formula  symmetry  method  formation energy from the elements [eV/atom]
Ti2AuNi3Al2  No. 115  r²SCAN-L  -0.52